Crystal & Symmetry & System & Theory & Remark & Result \\
\hline
ScZn$_{2}$ & P$\bar{6}$2m & W$_\text{Sc}$ center, 1 in 9 & r²SCAN & - & near-Fermi-level density of states (DOS, window half-width ≈ 0.4 eV) 0.456 states/eV per atom \\
Sc$_{3}$Co$_{2}$In$_{4}$ & P$\bar{6}$ & Mn$_\text{Co}$ center (6-fold site), 1 in 6 & rVV10 & - & near-Fermi-level density of states (DOS, window half-width ≈ 0.4 eV) 0.652 states/eV per atom; degree of spin polarisation around E$_{F}$ -18.54 %; total magnetic moment per cell 3.438 μ_B; highest spin magnetic moment among all atomic sites 3.275 μ_B \\
Sc$_{3}$FeC$_{3}$ & Cmcm & V$_\text{Fe}^{0}$ center, 28-atom cell & r²SCAN & doubtful & near-Fermi-level density of states (DOS, window half-width ≈ 0.4 eV) 0.403 states/eV per atom; degree of spin polarisation around E$_{F}$ 16.52 %; total magnetic moment per cell 3.506 μ_B; highest spin magnetic moment among all atomic sites 1.401 μ_B \\
LaInAl & Pnma & In$_\text{La}^{0}$ center, 24-atom cell & r²SCAN+D3(BJ)+SOC & - & near-Fermi-level density of states (DOS, window half-width ≈ 0.4 eV) 0.594 states/eV per atom \\
Ga3AlN3As & Cm & - & r²SCAN & - & near-Fermi-level density of states (DOS, window half-width ≈ 0.4 eV) 0.031 states/eV per atom \\
HfTaSi & Fmmm & - & AM05 & - & near-Fermi-level density of states (DOS, window half-width ≈ 0.4 eV) 0.472 states/eV per atom \\
In$_{2}$AlBSb$_{4}$ & P1 & - & PBEsol & - & near-Fermi-level density of states (DOS, window half-width ≈ 0.4 eV) 0.108 states/eV per atom \\
Y2Rh2Zn & Immm & Al substituting for Zn, 16.7% Al & PBEsol & - & near-Fermi-level density of states (DOS, window half-width ≈ 0.4 eV) 0.540 states/eV per atom \\
MgPd$_{6}$Ag$_{5}$ & C2/m & V$_\text{Pd}^{0}$ center (next to 6 Ag, 2 Mg and 4 Pd), 36-atom cell & EV93 & - & near-Fermi-level density of states (DOS, window half-width ≈ 0.4 eV) 0.438 states/eV per atom \\
Y$_{8}$C$_{3}$N & R$\bar{3}$m & N$_\text{C}^{0}$ center, 24-atom cell & HSE12 & - & near-Fermi-level density of states (DOS, window half-width ≈ 0.4 eV) 0.396 states/eV per atom \\
AuCu3-type LaSn$_{3}$ & - & Sn$_\text{i}^{0}$ center, 32-atom cell & r²SCAN & - & near-Fermi-level density of states (DOS, window half-width ≈ 0.4 eV) 0.490 states/eV per atom \\
Nb$_{5}$Se$_{4}$ & I4/m & - & WC & - & near-Fermi-level density of states (DOS, window half-width ≈ 0.4 eV) 0.566 states/eV per atom \\
CuCo2Te4 & I41/amd & neutral Cu-on-Co antisite, 28-atom cell & r²SCAN+rVV10 & - & near-Fermi-level density of states (DOS, window half-width ≈ 0.4 eV) 0.420 states/eV per atom \\
Ca$_{4}$Pd$_{2}$N & I4/mmm & N$_\text{i}^{0}$ center, 35-atom cell & r²SCAN & - & near-Fermi-level density of states (DOS, window half-width ≈ 0.4 eV) 0.343 states/eV per atom \\
Ti$_{8}$MnCu$_{3}$ & P4/mmm & Pt$_\text{Cu}$ center (site 1 of 2), 1 in 12 & PBEsol & - & near-Fermi-level density of states (DOS, window half-width ≈ 0.4 eV) 1.004 states/eV per atom \\
MgMoPt$_{6}$ & P4/mmm & Mo$_\text{Pt}^{0}$ center (next to 4 Mg and 8 Pt), 32-atom cell & TASK & - & near-Fermi-level density of states (DOS, window half-width ≈ 0.4 eV) 0.735 states/eV per atom \\